DFT results

| Crystal | Space group | System | Method | Remark | Calculated smallest direct gap [eV] |
|---|---|---|---|---|---|
| α-GeTe | R3m | (10-10) plane strained biaxially by -2.4% | HSE06 | doubtful: the step to a band edge, which was taken from another method's bands, may not hold here | 0.581 |